Calculations on a surface Cu atom (bonded to 9 Cu, and to 2 Al of the adsorbate; 0.1 Å above the adsorbate-free surface's top heavy atom) beside reacted Al2Cl6 (split into Al2Cl5 (on Cu) and Cl (on Cu)) on bare (111)-oriented copper surface (surface coverage 1.14 nm⁻²) with PBEsol ΔSCF on r2SCAN+rVV10 geometries (remark: its lab check passed, but had no case like this; other products may be lower) yield a core-level Cu 2p3/2 binding energy (from the Fermi level, calibrated to one measured line) of 933.21 eV and a core-level Cu 2p3/2 binding-energy shift (relative to the substrate's own line) of 0.40 eV.
With ωB97M-V//ωB97X-D3(BJ), we obtain for gaseous ZnCl(NC4H8) (name: chloro(pyrrolidino)zinc) a N 2p share of the orbital emptied by vertical ionization of 75 %, a H 1s share of the orbital emptied by vertical ionization of 14 %, a C 2p share of the orbital emptied by vertical ionization of 5 % and a root-mean-square radius of the orbital emptied by vertical ionization of 1.5 Å.
With rev-vdW-DF2//r2SCAN+rVV10, we obtain for a full inhibitor layer of aniline (bound by aniline + OH* → C6H6N* + H2O) on hydroxylated w-ZnO(0001) with 5.6 bridging OH nm⁻² (surface cell area 1.44 nm², 4.9 molecules nm⁻²) (remark: r2SCAN+rVV10 missed its lab check on layers' densities and losses; the full layer is unfavourable at 200 °C and 100 Pa) a mean reaction energy per molecule of 0.11 eV and a reaction energy of putting back the most weakly held molecule of 0.55 eV.
With harmonic transition-state theory on RPBE//rev-vdW-DF2, we obtain for the elementary step CH3I* + * → CH3* + I* on TaSi2(10-12) with Si termination a log10 of the forward rate constant in s⁻¹ (200 °C) of 5.1, a log10 of the forward rate constant in s⁻¹ (300 °C) of 6.4, a log10 of the forward rate constant in s⁻¹ (400 °C) of 7.4 and a log10 of the reaction probability per collision from the gas (300 °C) of -9.4.